Computed values

| crystal | space group | functional | surface formation energy [J/m²] |
|---|---|---|---|
| WOSe$_2$(100) slab | #127 | r2SCAN+rVV10 | 0.80 |